We ran r²SCAN + transition-state theory on H_i in a-In-Ge-O (In:Ge = 5:1) (independent structural model 5 with 155 atoms) (remark: a learned potential made the glass; not checked against measurements) and found that its kinetic isotope effect for diffusion, DH/DD, at 100 °C is 1.5, its kinetic isotope effect for diffusion, DH/DD, at 200 °C is 1.5, its kinetic isotope effect for diffusion, DH/DD, at 300 °C is 1.5 and its kinetic isotope effect for diffusion, DH/DD, at 400 °C is 1.5.